First-principles data

[r2SCAN+U+rVV10] C4H16Cl2CuN4O8 (P-1, No. 2): μ_0M_s = 0.038 T
[r2SCAN] FeNi4Pt3 (C2/m, No. 12): μ_0M_s = 0.82 T, DOS spin polarization at E_F = -58 %
[r2SCAN+U+rVV10] Hg3VO2F6 (C2/m): μ_0M_s = 0.064 T
[r2SCAN+U] Tutton salt Rb2Co(SO4)2·6H2O: μ_0M_s = 0.10 T
[r2SCAN] Co2NiPd6 (C2/m, No. 12): μ_0M_s = 0.66 T, DOS spin polarization at E_F = -65 %
[r2SCAN] Ti2Cu3Si (P6_3/mmc, No. 194): μ_0M_s = 0.40 T, DOS spin polarization at E_F = 10 %
[r2SCAN+rVV10] RbK2MoS4 (C2, No. 5): μ_0M_s = 0.050 T, DOS spin polarization at E_F = 100 %
[r2SCAN+U] MgPuF6 (C2/m): μ_0M_s = 0.35 T
[r2SCAN] ScHfCuGa (F-43m, No. 216): μ_0M_s = 0.14 T, DOS spin polarization at E_F = -10 %
[r2SCAN+U] Sr2La3CuFe4O15 (R-3m, No. 166): μ_0M_s = 0.64 T, DOS spin polarization at E_F = 100 %
[r2SCAN+U] Ca12Co7ScO24 (C2, No. 5): μ_0M_s = 0.14 T
[r2SCAN] Y2PdSn2 (C2/m, No. 12): μ_0M_s = 0.048 T, DOS spin polarization at E_F = 49 %
[r2SCAN+U] Zn3MnO4 (Pmn2_1, No. 31): μ_0M_s = 0.60 T
[r2SCAN+U] FrNiCoF6 (Imma, No. 74): μ_0M_s = 0.17 T
[r2SCAN] Ba(BF4)3 (P6_3/m, No. 176): μ_0M_s = 0.047 T, DOS spin polarization at E_F = -100 %
[r2SCAN] Co3Pd (P6_3/mmc, No. 194): μ_0M_s = 1.46 T, DOS spin polarization at E_F = -38 %